First-principles data

Cd3Mg3Zn2S5Se3 in Cm, No. 8 by DFT (PBE) → mean distance from Zn to its 4 nearest neighbours 2.435 Å, mean distance from Mg to its 4 nearest neighbours 2.517 Å
Mg3Cd2Be2ZnS8 in P2, No. 3 by r2SCAN meta-GGA → mean distance from Zn to its 4 nearest neighbours 2.376 Å, mean distance from Be to its 4 nearest neighbours 2.160 Å
Cd2Hg2MgZn3Se8 in Cm, No. 8 by DFT (PBE) → mean distance from Zn to its 4 nearest neighbours 2.506 Å, mean distance from Mg to its 4 nearest neighbours 2.594 Å
Mg6ZnCdO8 in Cm, No. 8 by DFT (PBEsol) → mean distance from Zn to its 4 nearest neighbours 1.996 Å, mean distance from Cd to its 4 nearest neighbours 2.161 Å